DFT results

Compound & Space group & Method & Remark & Net magnetic moment [μB/atom] \\
\hline
Co2ZnSi & P4/mmm & DFT-r2SCAN & - & 0.0 \\
TaFe3Se5 & P-1, #2 & r2SCAN+rVV10 & - & 0.0 \\
MgSrAsF & P4/nmm, #129 & DFT-HSE06 & - & 0.0 \\
Ru2SO6 & P-1, #2 & r2SCAN+rVV10 & the magnetic order is undecided & 0.0 \\